Relaxed structures from a DFT study of interstitial C at the Frank partial of vacancy type in Si (Fd-3m)

They can include metastable forms and reference structures, such as a clean host or a free molecule. Learned potentials proposed many of the starting structures, and made any amorphous part.

The defect in the dipole's cell (CSi616), relaxed in r2SCAN:
617
Lattice="21.269 -20.057 -2.2998 19.0102 20.057 1.6686 0 0 15.3992" pbc="T T T"
Si 34.022 -6.032 -0.572
Si 34.017 -3.628 -0.586
Si 29.49 -3.168 -0.604
Si 36.257 -2.781 -0.604
Si 31.854 -7.055 -0.547
Si 22.994 -13.391 -0.356
Si 23.022 -11.041 -0.364
Si 29.714 -10.602 -0.446
Si 25.25 -10.175 -0.396
Si 25.273 -7.821 -0.402
Si 20.744 -7.29 -0.359
Si 27.458 -6.828 -0.445
Si 20.741 -4.983 -0.359
Si 27.458 -4.464 -0.438
Si 22.945 -4.213 -0.368
Si 18.603 -1.133 -0.383
Si 18.429 -17.274 -0.32
Si 20.705 -16.526 -0.334
Si 20.737 -14.176 -0.332
Si 16.205 -13.289 -0.285
Si 16.212 -10.932 -0.285
Si 18.492 -10.326 -0.324
Si 18.505 -8.009 -0.336
Si 14.021 -6.869 -0.291
Si 14.038 -4.536 -0.331
Si 16.345 -4.164 -0.349
Si 22.788 -1.93 -0.303
Si 11.764 -9.699 -0.184
Si 11.731 -7.313 -0.157
Si 24.91 -1.129 -0.22
Si 7.358 -6.048 -0.079
Si 25.107 1.121 -0.117
Si 7.39 -3.632 -0.038
Si 9.66 -2.881 -0.044
Si 0.556 0.391 0.033
Si 2.808 -0.382 0.051
Si 7.311 0.439 0.134
Si 9.547 -0.346 0.244
C 28.845 0.366 0.497
Si 32.744 -0.357 1.191
Si 30.701 -3.894 1.316
Si 32.844 -2.819 1.316
Si 13.184 -1.36 1.269
Si 39.682 -0.38 1.319
Si 37.43 0.398 1.302
Si 30.703 -6.326 1.372
Si 15.463 -1.135 1.421
Si 30.513 0.659 1.445
Si 32.929 3.732 1.414
Si 32.946 6.132 1.43
Si 26.369 -13.262 1.54
Si 26.395 -10.887 1.525
Si 28.574 -9.888 1.484
Si 28.602 -7.5 1.475
Si 24.119 -7.164 1.539
Si 26.311 -3.939 1.54
Si 19.617 -1.916 1.55
Si 15.452 1.129 1.516
Si 30.66 3.093 1.531
Si 28.564 7.378 1.513
Si 28.525 9.761 1.531
Si 21.857 -17.289 1.587
Si 24.117 -16.492 1.576
Si 17.32 -14.118 1.63
Si 24.14 -14.13 1.566
Si 19.596 -13.423 1.6
Si 19.622 -11.084 1.597
Si 21.875 -10.324 1.568
Si 15.118 -10.076 1.649
Si 21.893 -7.993 1.563
Si 15.112 -7.734 1.63
Si 17.402 -7.232 1.591
Si 17.424 -4.936 1.576
Si 24.116 -4.843 1.553
Si 19.644 -4.222 1.567
Si 12.966 -3.646 1.592
Si 21.762 -1.151 1.603
Si 21.786 1.149 1.63
Si 17.564 1.949 1.584
Si 23.978 4.171 1.632
Si 26.283 4.545 1.591
Si 26.285 6.888 1.591
Si 21.798 8.034 1.643
Si 21.805 10.354 1.646
Si 24.086 10.978 1.612
Si 24.095 13.341 1.626
Si 12.845 -10.62 1.726
Si 26.119 -1.658 1.69
Si 23.953 1.893 1.716
Si 17.372 4.227 1.667
Si 12.779 4.421 1.734
Si 19.574 5.002 1.651
Si 19.558 7.309 1.666
Si 14.995 7.809 1.71
Si 15.022 10.17 1.717
Si 17.25 11.044 1.686
Si 17.274 13.397 1.689
Si 19.531 14.187 1.666
Si 19.554 16.538 1.677
Si 21.829 17.291 1.667
Si 8.413 -6.988 1.832
Si 10.658 -6.36 1.793
Si 10.662 -3.942 1.839
Si 12.805 6.798 1.752
Si 10.564 10.596 1.771
Si 3.971 -3.552 1.915
Si 6.243 -2.801 1.904
Si 10.696 3.146 1.932
Si 6.23 3.658 1.938
Si 6.241 6.051 1.912
Si 8.421 7.051 1.879
Si 6.191 -0.388 2.034
Si 3.951 0.406 1.987
Si 3.993 2.798 1.95
Si 27.965 -0.235 2.062
Si 10.565 0.682 2.224
Si 12.61 -0.109 3.134
Si 33.985 0.419 3.142
Si 34.01 -3.628 3.238
Si 36.252 -2.78 3.234
Si 36.248 -0.384 3.192
Si 31.85 -7.052 3.3
Si 34.019 -6.032 3.264
Si 29.674 -3.232 3.316
Si 29.871 -0.802 3.279
Si 34.03 2.837 3.31
Si 36.302 3.573 3.287
Si 29.714 -10.601 3.404
Si 27.487 -6.816 3.427
Si 27.536 -4.443 3.446
Si 16.461 -1.895 3.365
Si 14.234 1.588 3.432
Si 29.627 4.079 3.441
Si 29.627 6.468 3.443
Si 31.88 7.055 3.374
Si 18.437 -17.275 3.533
Si 20.711 -16.525 3.517
Si 20.741 -14.175 3.519
Si 22.997 -13.388 3.495
Si 23.028 -11.037 3.488
Si 18.483 -10.337 3.526
Si 25.258 -10.169 3.459
Si 18.498 -8.018 3.514
Si 25.292 -7.812 3.458
Si 20.738 -7.297 3.491
Si 20.731 -4.99 3.49
Si 14.037 -4.536 3.519
Si 16.344 -4.164 3.499
Si 22.934 -4.219 3.48
Si 22.785 -1.936 3.521
Si 18.604 -1.133 3.462
Si 18.591 1.167 3.502
Si 20.744 1.931 3.544
Si 27.343 3.654 3.52
Si 25.191 7.763 3.522
Si 25.179 10.111 3.526
Si 27.447 10.683 3.473
Si 16.189 -13.313 3.564
Si 16.201 -10.95 3.565
Si 14.02 -6.869 3.56
Si 24.904 -1.125 3.588
Si 13.982 3.871 3.632
Si 20.674 4.237 3.568
Si 16.172 4.823 3.601
Si 22.893 4.951 3.555
Si 16.164 7.149 3.624
Si 22.903 7.251 3.56
Si 18.391 7.996 3.595
Si 18.404 10.329 3.603
Si 13.879 10.89 3.649
Si 20.658 11.098 3.575
Si 13.898 13.269 3.643
Si 20.68 13.437 3.584
Si 16.126 14.14 3.618
Si 22.957 14.142 3.559
Si 16.138 16.506 3.615
Si 18.4 17.3 3.605
Si 11.762 -9.699 3.668
Si 11.731 -7.314 3.693
Si 24.955 1.143 3.657
Si 27.263 1.326 3.703
Si 11.669 7.491 3.691
Si 11.702 9.881 3.69
Si 7.356 -6.048 3.772
Si 7.388 -3.631 3.812
Si 9.659 -2.88 3.805
Si 9.562 6.321 3.802
Si 2.81 -0.382 3.9
Si 0.56 0.391 3.879
Si 7.367 2.874 3.866
Si 9.55 3.891 3.851
Si 7.31 0.439 3.985
Si 9.548 -0.344 4.096
Si 13.177 -1.357 5.117
Si 32.997 -0.424 5.114
Si 30.782 0.354 5.135
Si 37.418 0.397 5.135
Si 30.772 -3.954 5.243
Si 32.92 -2.868 5.195
Si 39.674 -0.379 5.156
Si 28.58 -9.898 5.341
Si 28.617 -7.514 5.34
Si 30.733 -6.365 5.258
Si 15.454 -1.134 5.263
Si 30.625 2.926 5.286
Si 32.891 3.671 5.252
Si 32.925 6.091 5.28
Si 21.857 -17.29 5.439
Si 24.117 -16.494 5.427
Si 24.141 -14.132 5.417
Si 19.598 -13.421 5.449
Si 26.37 -13.265 5.391
Si 19.624 -11.082 5.446
Si 26.398 -10.891 5.379
Si 21.878 -10.317 5.416
Si 21.897 -7.985 5.411
Si 17.396 -7.238 5.441
Si 24.124 -7.144 5.385
Si 17.417 -4.941 5.425
Si 24.127 -4.817 5.394
Si 19.636 -4.226 5.415
Si 26.318 -3.871 5.373
Si 12.964 -3.644 5.442
Si 19.62 -1.92 5.391
Si 21.767 -1.154 5.437
Si 15.449 1.131 5.354
Si 17.559 1.952 5.416
Si 26.265 4.549 5.449
Si 26.275 6.891 5.441
Si 28.553 7.39 5.377
Si 28.52 9.768 5.391
Si 17.321 -14.119 5.48
Si 15.11 -10.087 5.497
Si 15.106 -7.743 5.479
Si 26.094 -1.579 5.526
Si 21.754 1.147 5.478
Si 17.369 4.229 5.512
Si 23.962 4.176 5.483
Si 19.57 5.005 5.494
Si 19.555 7.311 5.512
Si 21.795 8.037 5.487
Si 21.803 10.356 5.493
Si 17.251 11.042 5.535
Si 24.084 10.979 5.457
Si 24.093 13.342 5.474
Si 17.274 13.396 5.537
Si 19.531 14.185 5.515
Si 19.554 16.536 5.525
Si 21.829 17.291 5.515
Si 12.836 -10.635 5.574
Si 10.656 -6.36 5.642
Si 23.91 1.899 5.557
Si 12.782 4.419 5.585
Si 12.807 6.797 5.602
Si 14.997 7.807 5.56
Si 15.022 10.168 5.566
Si 10.563 10.598 5.62
Si 8.411 -6.986 5.684
Si 10.66 -3.942 5.688
Si 8.42 7.051 5.728
Si 3.97 -3.552 5.764
Si 6.242 -2.8 5.754
Si 27.73 0.122 5.761
Si 3.949 0.405 5.838
Si 3.992 2.798 5.8
Si 10.698 3.146 5.782
Si 6.229 3.657 5.788
Si 6.241 6.051 5.762
Si 6.189 -0.388 5.885
Si 10.573 0.682 6.078
Si 29.686 -0.686 6.911
Si 12.623 -0.106 6.989
Si 34.107 0.412 7.047
Si 34.039 -6.051 7.128
Si 34.053 -3.654 7.116
Si 29.587 -3.16 7.12
Si 36.282 -2.788 7.099
Si 36.328 -0.393 7.078
Si 36.302 3.574 7.134
Si 31.872 -7.077 7.176
Si 16.446 -1.898 7.206
Si 34.035 2.827 7.155
Si 29.625 3.987 7.234
Si 31.87 7.033 7.219
Si 22.997 -13.387 7.344
Si 23.027 -11.036 7.337
Si 29.719 -10.609 7.26
Si 25.256 -10.167 7.306
Si 25.287 -7.809 7.303
Si 20.733 -7.301 7.338
Si 27.478 -6.809 7.268
Si 20.725 -4.994 7.336
Si 27.506 -4.433 7.278
Si 16.338 -4.167 7.347
Si 22.926 -4.222 7.322
Si 18.586 -1.133 7.295
Si 18.556 1.167 7.344
Si 14.255 1.587 7.286
Si 29.627 6.408 7.266
Si 27.443 10.686 7.328
Si 18.435 -17.275 7.385
Si 20.709 -16.525 7.368
Si 20.74 -14.174 7.369
Si 16.184 -13.318 7.412
Si 16.197 -10.956 7.414
Si 18.479 -10.341 7.375
Si 18.494 -8.022 7.362
Si 14.016 -6.874 7.408
Si 14.032 -4.54 7.368
Si 22.756 -1.942 7.37
Si 24.866 -1.122 7.431
Si 20.699 1.936 7.381
Si 27.321 3.673 7.387
Si 20.66 4.241 7.415
Si 22.876 4.96 7.403
Si 22.893 7.258 7.408
Si 25.181 7.771 7.368
Si 18.394 7.992 7.447
Si 25.174 10.117 7.373
Si 20.659 11.094 7.427
Si 20.679 13.435 7.435
Si 22.956 14.141 7.408
Si 11.759 -9.706 7.515
Si 11.727 -7.319 7.541
Si 24.848 1.144 7.528
Si 13.987 3.869 7.483
Si 16.176 4.819 7.453
Si 16.167 7.146 7.476
Si 11.669 7.492 7.54
Si 11.702 9.883 7.539
Si 18.405 10.326 7.454
Si 13.879 10.892 7.495
Si 13.897 13.273 7.487
Si 16.126 14.141 7.464
Si 16.138 16.506 7.459
Si 18.399 17.3 7.451
Si 7.355 -6.046 7.623
Si 27.126 1.373 7.615
Si 7.388 -3.63 7.662
Si 9.659 -2.88 7.655
Si 2.801 -0.382 7.748
Si 0.546 0.39 7.729
Si 7.367 2.874 7.716
Si 9.551 3.891 7.701
Si 9.563 6.321 7.652
Si 7.31 0.439 7.834
Si 9.549 -0.345 7.944
Si 32.956 -0.422 8.928
Si 30.72 0.361 8.86
Si 32.904 -2.862 9.03
Si 13.191 -1.357 8.97
Si 39.691 -0.38 9.028
Si 37.444 0.397 9.02
Si 30.717 -6.324 9.088
Si 30.727 -3.888 9.052
Si 15.471 -1.135 9.122
Si 30.617 2.908 9.116
Si 32.885 3.659 9.094
Si 32.92 6.08 9.126
Si 26.37 -13.262 9.24
Si 26.397 -10.887 9.226
Si 28.578 -9.889 9.186
Si 28.614 -7.501 9.18
Si 24.118 -7.148 9.233
Si 24.111 -4.822 9.239
Si 26.298 -3.877 9.216
Si 19.578 -1.924 9.23
Si 15.466 1.13 9.218
Si 28.555 7.358 9.209
Si 28.522 9.747 9.232
Si 21.857 -17.288 9.29
Si 24.117 -16.492 9.277
Si 17.315 -14.122 9.328
Si 24.141 -14.13 9.266
Si 19.593 -13.424 9.298
Si 19.62 -11.085 9.295
Si 21.874 -10.321 9.265
Si 15.106 -10.091 9.345
Si 21.891 -7.989 9.259
Si 15.102 -7.746 9.327
Si 17.391 -7.242 9.289
Si 17.412 -4.945 9.273
Si 19.628 -4.229 9.261
Si 12.967 -3.644 9.292
Si 21.71 -1.15 9.266
Si 21.67 1.15 9.326
Si 17.582 1.947 9.29
Si 23.944 4.191 9.331
Si 26.246 4.581 9.297
Si 26.264 6.912 9.289
Si 21.797 8.03 9.346
Si 21.803 10.351 9.347
Si 24.082 10.981 9.308
Si 24.092 13.343 9.324
Si 12.833 -10.64 9.421
Si 26.055 -1.589 9.359
Si 23.799 1.923 9.4
Si 17.372 4.224 9.368
Si 12.783 4.419 9.434
Si 19.573 4.999 9.354
Si 19.557 7.307 9.367
Si 14.996 7.809 9.409
Si 15.022 10.17 9.415
Si 17.251 11.043 9.384
Si 17.273 13.397 9.386
Si 19.53 14.186 9.365
Si 19.551 16.538 9.375
Si 21.827 17.29 9.365
Si 8.414 -6.989 9.53
Si 10.658 -6.359 9.491
Si 10.663 -3.941 9.537
Si 27.703 0.093 9.55
Si 12.807 6.798 9.452
Si 10.572 10.581 9.483
Si 3.97 -3.552 9.615
Si 6.241 -2.8 9.604
Si 10.698 3.145 9.631
Si 6.23 3.655 9.639
Si 6.242 6.048 9.613
Si 8.422 7.046 9.581
Si 6.187 -0.388 9.733
Si 3.945 0.405 9.686
Si 3.992 2.797 9.651
Si 10.571 0.68 9.926
Si 29.678 -0.646 10.722
Si 12.619 -0.108 10.837
Si 36.264 -2.786 10.947
Si 36.277 -0.39 10.929
Si 34.028 0.407 10.898
Si 31.855 -7.054 11.01
Si 34.028 -6.042 10.976
Si 34.028 -3.644 10.963
Si 29.57 -3.131 10.961
Si 34.018 2.824 11.005
Si 36.291 3.57 10.983
Si 29.716 -10.605 11.104
Si 25.285 -7.808 11.15
Si 27.476 -6.805 11.112
Si 27.5 -4.427 11.116
Si 16.467 -1.894 11.07
Si 14.247 1.587 11.134
Si 29.621 3.971 11.081
Si 29.623 6.396 11.113
Si 31.865 7.028 11.064
Si 18.427 -17.274 11.234
Si 20.704 -16.525 11.217
Si 20.738 -14.175 11.218
Si 22.995 -13.388 11.193
Si 23.026 -11.036 11.185
Si 18.477 -10.343 11.224
Si 25.255 -10.166 11.154
Si 18.489 -8.025 11.211
Si 20.726 -7.306 11.186
Si 20.714 -5.001 11.184
Si 14.039 -4.536 11.218
Si 16.346 -4.163 11.2
Si 22.909 -4.23 11.167
Si 22.677 -1.956 11.194
Si 18.612 -1.134 11.17
Si 24.762 -1.125 11.222
Si 18.589 1.166 11.229
Si 27.31 3.693 11.215
Si 25.182 7.782 11.223
Si 25.174 10.125 11.225
Si 27.448 10.68 11.171
Si 16.182 -13.317 11.26
Si 16.196 -10.955 11.263
Si 14.021 -6.869 11.258
Si 24.754 1.142 11.338
Si 27.01 1.404 11.29
Si 20.742 1.929 11.292
Si 13.986 3.87 11.333
Si 20.668 4.235 11.276
Si 16.175 4.821 11.304
Si 22.887 4.947 11.275
Si 16.166 7.149 11.326
Si 22.9 7.249 11.27
Si 18.393 7.994 11.298
Si 18.404 10.327 11.304
Si 20.658 11.096 11.277
Si 20.678 13.437 11.284
Si 16.133 14.137 11.321
Si 22.955 14.141 11.259
Si 16.149 16.501 11.324
Si 18.407 17.299 11.31
Si 11.764 -9.699 11.362
Si 11.731 -7.313 11.39
Si 11.673 7.484 11.395
Si 11.709 9.872 11.399
Si 13.883 10.885 11.352
Si 13.907 13.263 11.351
Si 7.357 -6.048 11.471
Si 7.389 -3.631 11.511
Si 9.659 -2.881 11.504
Si 9.565 6.316 11.503
Si 2.809 -0.383 11.605
Si 0.559 0.391 11.59
Si 7.368 2.872 11.566
Si 9.552 3.887 11.551
Si 7.309 0.438 11.683
Si 9.548 -0.346 11.792
Si 13.186 -1.358 12.819
Si 32.891 -0.412 12.809
Si 30.63 0.368 12.774
Si 30.709 -6.318 12.933
Si 30.703 -3.883 12.896
Si 32.881 -2.854 12.885
Si 39.674 -0.378 12.874
Si 37.417 0.397 12.865
Si 32.874 3.667 12.943
Si 28.577 -9.89 13.032
Si 28.61 -7.503 13.024
Si 26.279 -3.887 13.046
Si 15.464 -1.134 12.972
Si 30.604 2.922 12.989
Si 32.917 6.087 12.974
Si 21.856 -17.289 13.137
Si 24.116 -16.493 13.125
Si 24.14 -14.13 13.115
Si 19.593 -13.423 13.147
Si 26.369 -13.263 13.088
Si 19.62 -11.084 13.144
Si 26.396 -10.888 13.074
Si 21.873 -10.322 13.114
Si 21.887 -7.992 13.107
Si 17.402 -7.232 13.141
Si 24.11 -7.154 13.078
Si 17.425 -4.934 13.126
Si 24.101 -4.83 13.083
Si 19.645 -4.22 13.118
Si 12.967 -3.645 13.141
Si 19.627 -1.914 13.107
Si 27.488 0.058 13.109
Si 15.451 1.13 13.067
Si 17.562 1.949 13.14
Si 26.266 4.593 13.142
Si 26.277 6.922 13.137
Si 28.566 7.369 13.057
Si 28.528 9.754 13.079
Si 17.316 -14.117 13.178
Si 15.118 -10.076 13.196
Si 15.112 -7.734 13.178
Si 25.901 -1.621 13.155
Si 21.776 -1.151 13.161
Si 21.793 1.151 13.229
Si 17.371 4.228 13.219
Si 23.975 4.159 13.197
Si 19.573 5.002 13.205
Si 19.557 7.31 13.217
Si 21.796 8.035 13.196
Si 21.804 10.355 13.196
Si 17.253 11.042 13.237
Si 24.084 10.98 13.163
Si 24.093 13.343 13.176
Si 17.277 13.395 13.242
Si 19.532 14.185 13.218
Si 19.556 16.536 13.23
Si 21.83 17.29 13.218
Si 12.845 -10.618 13.271
Si 10.659 -6.36 13.341
Si 12.783 4.416 13.285
Si 12.809 6.793 13.305
Si 14.997 7.807 13.262
Si 15.024 10.168 13.271
Si 10.564 10.596 13.325
Si 8.414 -6.989 13.379
Si 10.662 -3.942 13.387
Si 23.967 1.882 13.358
Si 8.421 7.049 13.428
Si 3.973 -3.552 13.466
Si 6.243 -2.801 13.454
Si 3.953 0.405 13.539
Si 3.993 2.798 13.5
Si 10.698 3.143 13.482
Si 6.23 3.657 13.488
Si 6.242 6.05 13.461
Si 6.192 -0.389 13.584
Si 10.569 0.679 13.776
Si 29.259 -0.747 14.404
Si 12.615 -0.111 14.687
Si 34.01 0.424 14.748
Si 36.262 -0.386 14.783
Si 36.287 3.575 14.833
Si 16.46 -1.895 14.917
Si 34.011 2.841 14.856
Si 31.886 7.056 14.914
Si 27.434 1.383 15.013
Si 14.241 1.585 14.987
Si 27.363 3.705 15.036
Si 29.665 4.034 14.955
Si 29.647 6.438 14.969
Si 27.449 10.681 15.02
Si 18.578 1.166 15.064
Si 20.727 1.93 15.119
Si 20.673 4.237 15.123
Si 22.893 4.951 15.114
Si 22.902 7.252 15.113
Si 25.19 7.77 15.078
Si 18.393 7.994 15.148
Si 25.179 10.116 15.078
Si 20.66 11.096 15.128
Si 20.681 13.436 15.136
Si 22.958 14.141 15.111
Si 13.985 3.868 15.185
Si 16.174 4.82 15.155
Si 16.166 7.147 15.177
Si 11.669 7.49 15.24
Si 11.703 9.88 15.241
Si 18.406 10.327 15.156
Si 13.879 10.892 15.201
Si 13.898 13.273 15.199
Si 16.127 14.141 15.17
Si 16.14 16.506 15.17
Si 18.4 17.301 15.157
Si 7.367 2.874 15.416
Si 9.55 3.89 15.4
Si 9.563 6.32 15.352
